{"compound": "LaRuGe3", "space_group": "I4mm, tetragonal", "system": "neutral missing Ge atom (6-fold site), 25-atom cell", "method": "DFT (PBEsol)", "density of states N(E) averaged over approximately E_F ± 0.4 eV [states/eV per atom]": 0.480}
{"compound": "Pd5AgP", "space_group": "P4/mmm, tetragonal", "system": "In substitutional on Ag, 1 in 4", "method": "DFT (PBEsol)", "substitutional energy [eV]": -2.0}
{"compound": "Hf2TiSe3Te3", "space_group": "P3m1, trigonal", "system": "neutral missing Te atom (site 3 of 3), 36-atom cell, from the pure elements", "method": "MS-PBEl", "remark": "doubtful: it includes the strain energy of another functional's geometry", "formation energy [eV]": 2.4}
{"compound": "Cu2SnTe3", "space_group": "Cm, monoclinic", "system": "S substitutional on Te (next to 3 Cu and 1 Sn), 1 in 15", "method": "HSE06 hybrid DFT", "density of states N(E) averaged over approximately E_F ± 0.4 eV [states/eV per atom]": 0.041}
{"compound": "ZrCuAl", "space_group": "P-6m2, hexagonal", "method": "WC", "density of states N(E) averaged over approximately E_F ± 0.4 eV [states/eV per atom]": 0.619}
{"compound": "Ru2Ir2Co5Pt", "space_group": "C2/m, monoclinic", "method": "r2SCAN meta-GGA", "remark": "doubtful: it includes the strain energy of another functional's geometry", "ΔE_f [eV atom⁻¹]": 0.1}
{"compound": "nickel oxide (NiO)", "space_group": "I4/mmm, tetragonal", "method": "HSE06 hybrid DFT", "largest local magnetic moment (spin contribution) [Bohr magnetons]": 1.742, "experimental value": "NiO (rock salt, Fm-3m): ordered moment = 2 μB (for Ni)"}
{"compound": "V2CuGa", "space_group": "P21/m, monoclinic", "system": "(010) surface plane, 6.2 Å film", "method": "HSE06 hybrid DFT", "remark": "doubtful: it includes the strain energy of another functional's geometry", "surface energy per unit area [J m-2]": 2.1}